DFT results

RuTeTh in F-43m, cubic by r²SCAN → K_0 122 GPa
MgNa2Nb4O8 in P2/m, monoclinic by r²SCAN → K_0 169 GPa